Calculated properties

We ran hybrid DFT (HSE06) on rhombohedral PbSi₄C₅ [R3m, no. 160] ((0001) in-plane biaxial strain of -1.2%) and found that its calculated band gap is 1.07 eV.